Computed values

atomic C on CO-precovered (8.6 nm⁻²) Ni/Si-terminated NiSi(111), supercell area of 1.16 nm²
functional: RPBE//rev-vdW-DF2
remark: the same calculation in rev-vdW-DF2 missed its lab check on clean surfaces; the surface itself rearranges
formation energy referenced to gas-phase CH4 and H2: 2.31 eV
E_ads − E_ads(clean surface), positive if weaker: 0.04 eV

In2O3 in the amorphous phase, O atom (bonded to 3 In; 2.32 Å from the defect) at an O vacancy holding two H (charge +2; as one H on metal and a hydroxyl; the missing O was bonded to 4 In; nearest metals In at 2.1 Å, In at 2.1 Å, In at 2.4 Å, In at 2.6 Å and In at 3.5 Å)
functional: HSE06 on r2SCAN geometries
remark: such values missed their lab check; a learned potential made the glass
¹⁷O QCC (C_Q): 5.73 MHz